Computed values

RPBE run on atomic O adsorbed on bare CoSi2(111), ending in a Si-Co-Si trilayer, coverage 0.91 per nm² (remark: not checked against measurements; a bond of the surface opens) finished: adsorption energy (negative if bound) = -5.23 eV, adsorption energy (against half a free O2 molecule) = -2.33 eV
DD-PBE0 run on F on O's site in amorphous In-Ga-Zn oxide (In:Ga:Zn = 2:1:1), at an O site originally bonded to Ga at 1.87 Å, In at 2.05 Å, In at 2.14 Å (remark: a learned potential made the glass; not checked against measurements; one site in one model) finished: reaction energy of filling the O vacancy (negative if favourable) (from ½F2, charge 0 when empty and +1 when filled, Fermi level at the conduction band minimum) = -3.63 eV, reaction energy of filling the O vacancy (negative if favourable) (from ½F2, charge +2 when empty and +1 when filled, Fermi level at the conduction band minimum) = -5.36 eV
RPBE//r²SCAN+rVV10 run on H/Si(100)-(2×1) with H-Si-Si-H dimers, etch step (*Si)2(*SiH)CF + HF(g) → (*Si)(*SiH)CHF + *SiF (HF breaking the C-Si back bond; C in place of the reacting Si atom), 1.18 nm² surface cell (remark: not checked against measurements) finished: adsorption energy before reaction (negative if bound) = -0.05 eV, reaction energy (from the separated reactants to the product) = -0.37 eV
r²SCAN+rVV10//rev-vdW-DF2 run on fragmentation of surface-bound Al(N(CH3)2)I into AlI and N(CH3)2 adsorbates on the aluminum-terminated (110) facet of Al3Ta (remark: this method puts whole depositions too far uphill; the surface itself rearranges) finished: reaction energy (each species adsorbed separately) = 0.78 eV
r²SCAN+rVV10 run on amorphous Si3N4, surface groups: 4.3 NH2/nm² + 4.3 NH/nm², reaction N-H* + Hf(OiPr)4 → N-Hf(OiPr)3* + iPrOH (Hf(OiPr)4 = tetraisopropoxohafnium) at a full inhibitor layer of acetylacetone (enol) (bound by Hacac + NH2* → C5H7O2* + NH3; 3.4 per nm²), less one molecule per cell,, 1.16 nm² supercell (remark: not checked against measurements; crowded by its periodic images; from a constrained structure, not a true saddle; its edge-sharing tetrahedra may be unusually reactive; one patch of a glass that a learned potential made; the slab has a lower form) finished: activation barrier (from the adsorbed state) = 2.72 eV
LAK + Boltzmann transport with a constant mean free path run on delta-Al3Ni2 (P-3m1, no. 164), r2SCAN-relaxed structure (remark: not checked against measurements) finished: transverse orbital magnetoresistance Δρ/ρ (averaged over three axes, with field times mean free path at 100 T nm) = 0.63 %, transverse orbital magnetoresistance Δρ/ρ (averaged over three axes, with field times mean free path at 1000 T nm) = 17 %, longitudinal orbital magnetoresistance Δρ/ρ (averaged over three axes, with field times mean free path at 100 T nm) = 0.29 %, longitudinal orbital magnetoresistance Δρ/ρ (averaged over three axes, with field times mean free path at 1000 T nm) = 6.1 %
rev-vdW-DF2 run on subsurface nitrogen occupying an interstitial position in Al-terminated RuAl(100), 7 N* per cell, areal density 9.8 nm⁻², weakest-binding one moved to its minimum-energy site 2.15–4.3 Å under the surface, other N* staying adsorbed finished: vibrational frequency of N in the fixed host (lowest of three modes) = 451 cm⁻¹, vibrational frequency of N in the fixed host (middle of three modes) = 478 cm⁻¹, vibrational frequency of N in the fixed host (highest of three modes) = 763 cm⁻¹
r²SCAN run on monoclinic hafnium oxide (P2_1/c, no. 14), tantalum atom occupying a hafnium lattice site, charge +1, atom: Hf with 7 O at 2.04 to 2.22 Å, 3.9 Å from the defect finished: Bader charge of Hf (ground state) = 2.66 e, change in the Bader charge of Hf (from the perfect crystal) = 0.01 e
r²SCAN+rVV10 run on bare Pnma-NiSi(010) (shortest cell edge along b), N atom (bonded to N) of intact adsorbed N2, coverage = 0.89/nm2 (remark: the thin slab distorts; the surface is metastable, as it has a lower form) finished: bond length N-N = 1.10 Å, height above the adsorbate-free surface's top heavy atom = 3.1 Å
ωB97M-V//ωB97X-D3(BJ) run on gas-phase dissociative electron attachment e⁻ + MoCpBr → MoCp⁻ + Br (remark: not checked against measurements) finished: thermochemical threshold energy at 0 K = 3.67 eV
r²SCAN+rVV10 run on layered hexagonal (held flat) GaN with Ca on 4.17% of the cation sites and Hf on 4.17% of the cation sites, stress-free, one quasi-random Ga44Ca2Hf2N48 cell (remark: not checked against measurements) finished: energy relative to the wurtzite phase = 411.9 meV per formula unit
rev-vdW-DF2 run on SiH3N(CH3)2* on Si-terminated HfSi(210) (cell axes b < c < a) finished: zero-point energy change on adsorption = 0.04 eV, net Bader charge on the adsorbate = -0.59 e, work function change on adsorption (one adsorbate per 1.07 nm²) = -0.33 eV, highest harmonic wavenumber of the adsorbate = 3023 cm-1
rev-vdW-DF2 run on CHCCH(ads) on Rh(111) finished: net Bader charge on the adsorbate = -0.38 e, work function change on adsorption (one adsorbate per 1.01 nm²) = -0.47 eV, highest harmonic wavenumber of the adsorbate = 3044 cm-1
HSE run on Cu on W's site in free-standing monolayer 2H-WSe2 (remark: such values missed their lab check) finished: transition level above valence band (+1/0) = 0.17 eV, transition level below conduction band (+1/0) = 1.90 eV, transition level relative to the vacuum level (+1/0) = -5.30 eV, transition level above valence band (0/-1) = 1.12 eV, transition level below conduction band (0/-1) = 0.96 eV, transition level relative to the vacuum level (0/-1) = -4.36 eV
detailed balance with unit sticking on optB88-vdW//rev-vdW-DF2 run on IrCl(CO)3* on Si-terminated IrSi(011) (setting with b < a < c) (remark: the same calculation in rev-vdW-DF2 missed its lab check on binding energies; some starts fell apart, so it may be short-lived) finished: log10 of the desorption rate constant in s⁻¹ (200 °C) = -12.0, log10 of the desorption rate constant in s⁻¹ (300 °C) = -6.8, log10 of the desorption rate constant in s⁻¹ (400 °C) = -3.2
ωB97M(2)//PBE0-D3(BJ) run on gas-phase reaction Ru(iPr-amd)3 + H2O → Ru(OH)(iPr-amd)2 + HiPr-amd, iPr-amd: N,N'-diisopropylacetamidinato (remark: not checked against measurements; the saddle lies below the separated products; the barrier from the reactants' complex may be much higher) finished: activation enthalpy at 298 K (one step, from separated reactants) = 64.4 kJ/mol